First-principles data

An isolated sheet of CrTe2 was studied in GGA-PBEsol (remark: not the ground state), where its WF equals 5.07 eV.
An isolated sheet of TaS2 was studied in GGA-PBEsol, where its WF equals 5.08 eV.
A sheet of Nb3SnSe2S6 (+6% biaxial strain in its plane) was studied in WC, where its WF equals 5.46 eV.
An isolated sheet of TiZrSe4 was studied in LDA, where its WF equals 5.55 eV.